transition-state theory on rev-vdW-DF2//r²SCAN+rVV10 predicts that the reaction [C4H9S]* + ZnEt2 → Et* + [C4H9S]ZnEt (ZnEt2 = diethylzinc) at a full inhibitor layer of butanethiol (bound by BuSH → C4H9S* + ½ H2; 5.6 per nm²) on TiN (100), bare (cell footprint 1.78 nm², gas pressure set to 10 Pa) (remark: not checked against measurements; from a constrained structure, not a true saddle; in the adsorbed product the ligand only bridges to the surface; its electronic state is in doubt; other bonds change too; the products lie above the transition state; the reference layer relaxed to a lower form; the top may be a constrained point on the way into the layer; with estimated vibrations) has a log10 of the net rate per site in s⁻¹, ignoring competing reactions (150 °C) of -21.3, a log10 of the net rate per site in s⁻¹, ignoring competing reactions (250 °C) of -16.5 and a log10 of the net rate per site in s⁻¹, ignoring competing reactions (350 °C) of -13.6.

transition-state theory on HSE06-D3(BJ)//r²SCAN+rVV10 predicts that the reaction O-H* + Hf(NMe2)4 → O-Hf(NMe2)3* + HNMe2 (Hf(NMe2)4 = tetrakis(dimethylamido)hafnium) at a full inhibitor layer of butanoic acid (bound by nPrCOOH + OH* → C4H7O2* + H2O; 5.0 per nm²) on amorphous HfO2 with 6.7 OH per nm² (1.19 nm² cell, gas at 10 Pa) (remark: not checked against measurements; from a constrained structure, not a true saddle; one patch of a glass that a learned potential made; the final products' energy is unknown; with estimated vibrations) has a log10 of the net rate per site in s⁻¹, ignoring competing reactions (150 °C) of -71.4, a log10 of the net rate per site in s⁻¹, ignoring competing reactions (250 °C) of -58.8 and a log10 of the net rate per site in s⁻¹, ignoring competing reactions (350 °C) of -50.2.

transition-state theory on optB88-vdW//r²SCAN+rVV10 predicts that the reaction O-[C3H9Si]* + TiCl4 → O-TiCl3* + [C3H9Si]Cl at a full inhibitor layer of (dimethylamino)trimethylsilane (bound by SiMe3(NMe2) + H* → SiC3H9* + C2H7N; 3.4 per nm²), less one molecule per cell, on amorphous TiO2 with 4.1 OH per 100 Å² of surface (cell footprint 1.46 nm², gas pressure set to 10 Pa) (remark: not checked against measurements; one patch of a glass that a learned potential made; with estimated vibrations) has a log10 of the rate constant of the reaction from the adsorbed state in s⁻¹ (250 °C) of 1.0.

transition-state theory on HSE06-D3(BJ)//r²SCAN+rVV10 gives the reaction Mo(MeCp)(CO)2(NO) → Mo(MeCp)(CO)(NO)* + CO (Mo(MeCp)(CO)2(NO) = dicarbonyl(methylcyclopentadienyl)(nitrosyl)molybdenum) on amorphous MoO3 slab with a surface OH density of 4.1 per nm², modeling the native oxide on molybdenum (cell footprint 1.46 nm², gas pressure set to 10 Pa) (remark: r2SCAN+rVV10 missed its lab check on sticking probabilities; an upper limit; from a constrained structure, not a true saddle; its electronic state is in doubt; one patch of a glass that a learned potential made; other bonds change too; with estimated vibrations) a log10 of the net rate per site in s⁻¹, ignoring competing reactions (150 °C) of -0.2, a log10 of the net rate per site in s⁻¹, ignoring competing reactions (250 °C) of -0.7, a log10 of the net rate per site in s⁻¹, ignoring competing reactions (350 °C) of -1.0 and a log10 of the net rate per site in s⁻¹, ignoring competing reactions (450 °C) of -1.1.

transition-state theory on ωB97M-V//r²SCAN+rVV10 predicts that the reaction O-H* + GaCl3 → O-GaCl2* + HCl at a full inhibitor layer of aniline (bound by aniline + OH* → C6H6N* + H2O; 4.5 per nm²) on amorphous Al2O3 with 7.2 OH per 100 Å² of surface (cell footprint 1.11 nm², gas pressure set to 10 Pa) (remark: not checked against measurements; from a constrained structure, not a true saddle; one patch of a glass that a learned potential made; the slab has a lower form; the top may be a constrained point on the way into the layer; with estimated vibrations) has a log10 of the rate constant of the reaction from the adsorbed state in s⁻¹ (250 °C) of 0.9, a log10 of the reverse rate constant in s⁻¹ (250 °C) of 1.5 and a log10 of the reaction probability per collision (250 °C) of -13.5.

transition-state theory on r²SCAN+rVV10 gives methoxo(methyl)bis(methylcyclopentadienyl)hafnium adsorbed on SiO2(101) (α-cristobalite, NH2 coverage 4.9 nm⁻²) (simulation cell cross-section 1.63 nm²) (remark: not checked against measurements; the slab has a lower form; the surface is metastable, as it has a lower form) a Arrhenius activation energy of molecular desorption (250 °C) of 0.85 eV, a log10 of the prefactor of molecular desorption in s⁻¹ (250 °C) of 18.6, a log10 of the rate constant of molecular desorption in s⁻¹ (150 °C) of 8.5, a log10 of the rate constant of molecular desorption in s⁻¹ (250 °C) of 10.4, a log10 of the rate constant of molecular desorption in s⁻¹ (350 °C) of 11.7 and a log10 of the rate constant of molecular desorption in s⁻¹ (450 °C) of 12.6.

transition-state theory on rev-vdW-DF2//r²SCAN+rVV10 gives the reaction Si-H* + MoOCl4 → Si-Cl* + MoHOCl3 on (NH2 + H)/Si(100)-(2×1) (1 NH2 and 1 H per dimer, all NH2 on the same side of the row) (cell footprint 1.18 nm², gas pressure set to 10 Pa) (remark: this method missed its lab check on sticking probabilities; an electron probably moves on adsorption; with estimated vibrations) a log10 of the rate constant of the reaction from the adsorbed state in s⁻¹ (250 °C) of 5.3.

r²SCAN+rVV10 predicts that the reaction HfCl4 → HfCl3* + Cl* at a full inhibitor layer of benzoic acid (bound by PhCOOH → C7H5O2* + ½ H2; 5.4 per nm²), less one molecule per cell, on clean Cu(111) (simulation cell cross-section 1.48 nm²) (remark: the inhibitors move aside, over an unknown barrier) has a Bader charge of the reacting Hf atom at the transition state of 2.40 e and a Bader charge of the reacting Cl atom at the transition state of -0.57 e.

transition-state theory on optB88-vdW//r²SCAN+rVV10 gives the reaction C4H11O3Si* + H2 → Si(nBu)(OH)3 + H* at a full inhibitor layer of butyltrihydroxysilane (bound by Si(nBu)(OH)3 → SiC4H11O3* + ½ H2; 5.1 per nm²) on clean Ru(0001) (cell footprint 1.57 nm², gas pressure set to 10 Pa) (remark: r2SCAN+rVV10 missed its lab check on layers' densities and losses; other bonds change too) a log10 of the net rate per site in s⁻¹, ignoring competing reactions (150 °C) of -9.7, a log10 of the net rate per site in s⁻¹, ignoring competing reactions (250 °C) of -5.5, a log10 of the net rate per site in s⁻¹, ignoring competing reactions (350 °C) of -3.0 and a log10 of the net rate per site in s⁻¹, ignoring competing reactions (450 °C) of -2.1.

rev-vdW-DF2//r²SCAN+rVV10 gives the reaction Hf(NMe2)4 → Hf(NMe2)3* + NMe2* (Hf(NMe2)4 = tetrakis(dimethylamido)hafnium) at a full inhibitor layer of (dimethylamino)trimethylsilane (bound by SiMe3(NMe2) → SiC3H9* + C2H6N*; 1.2 per nm²) on W(110) surface covered by half a monolayer of oxygen on triply coordinated sites in a (2×1) pattern (simulation cell cross-section 1.70 nm²) (remark: not checked against measurements) a reaction energy (from the separated reactants to the adsorbed products) of -0.22 eV.

transition-state theory on optB88-vdW//r²SCAN+rVV10 predicts that the reaction MoO2Cl* + H2 → MoHO2* + HCl on wurtzite CoO(0001) with 5.7 bridging OH per nm² (a model of cobalt's native oxide), carrying the product of MoO2Cl2 → MoO2Cl* + Cl* (cell footprint 1.40 nm², gas pressure set to 10 Pa) (remark: not checked against measurements; this method nearly closes the oxide's gap) has a Arrhenius activation energy of the reaction from the adsorbed state (250 °C) of 1.28 eV, a log10 of the rate constant of the reaction from the adsorbed state in s⁻¹ (250 °C) of -2.1, a log10 of the reverse rate constant in s⁻¹ (250 °C) of 10.9 and a log10 of the reaction probability per collision (250 °C) of -15.0.

rev-vdW-DF2//r²SCAN+rVV10 predicts that the reaction Si3H8 → SiH(SiH3)2* + H* on bare Ge(100), with buckled dimers (p(2×2)) (1.28 nm² cell) (remark: not checked against measurements) has a reaction energy (from the separated reactants to the adsorbed products) of -1.66 eV.